First-principles data

At the r2SCAN level, Hf3ZrC2Si2 (Pm) (remark: doubtful: the cell and its end members may not have kept one structure) shows an energy of mixing from Zr2CSi and Hf2CSi in the Pmc21 structure of -0.033 meV/atom.